bond-breaking step CH$_3$OH* → CH$_3$O* + hydrogen adatom on molybdenum (110) with a preadsorbed CH$_2$CHCH$_2$ density of 2.7 nm⁻², lateral cell area: 1.12 nm²
functional: rev-vdW-DF2
remark: this method missed its lab check on clean surfaces' barriers
transition-state energy relative to the adsorbed reactant: 0.26 eV
E$_a$ of the reverse step, with the products adsorbed apart as the reference: 1.85 eV
transition-state destabilisation relative to the clean surface, both energies referenced to the gas (positive = less stable): 0.22 eV

the reaction CH3CH2CH2* → CH3CHCH2* + H* on Ru(10-11)
functional: r2SCAN+rVV10//rev-vdW-DF2
remark: the same calculation in rev-vdW-DF2 missed its lab check
transition-state energy relative to the adsorbed reactant: 0.18 eV

elementary step BHN(C(CH$_3$)(NCH$_3$))(CH$_3$)* → BN(C(CH$_3$)(NCH$_3$))(CH$_3$)* + H* on the (111) surface of rhodium
functional: r2SCAN+rVV10//rev-vdW-DF2
remark: the same calculation in rev-vdW-DF2 missed its lab check; the slab's lower magnetic state isn't used
transition-state energy relative to the adsorbed reactant: 0.12 eV